DFT results

Crystal	Space group	Method	Result
orthorhombic BaSrPd	Imma, No. 74	r2SCAN	interband contribution to ε2 at 0.5 eV 34; interband contribution to ε2 at 0.75 eV 28; interband contribution to ε2 at 1 eV 25; interband contribution to ε2 at 1.25 eV 17; interband contribution to ε2 at 1.5 eV 15; interband contribution to ε2 at 2 eV 8.5
Cs3Y2PuTe6	C2/m	r2SCAN+rVV10	electric field gradient Vzz at Y 0.50 ×10²¹ V/m²; ηQ(Y) 0.02
orthorhombic Sr₂InSn₅	Immm, No. 71	r2SCAN	calculated band gap in the presence of spin-orbit coupling 0.00 eV
CsCaAlF6	Imma	r2SCAN	mh* along b 4.2 mₑ; hole eff. mass (c direction) 17 mₑ; hole eff. mass (a direction) 26 mₑ